Calculated properties

r²SCAN+U predicts that GdMnO3 [Pnma] has a constant-volume specific heat (Cv, 298 K) of 0.382 J g⁻¹ K⁻¹.